Calculated properties

AM05 run on tetragonal ordered Mo0.5W0.5FeGa2Ge2 [I-42m] (remark: doubtful: it includes the strain energy of another functional's geometry) finished: mixing energy relative to MoFeGa2Ge2 and WFeGa2Ge2 in the P-4m2 structure = -1.022 meV atom⁻¹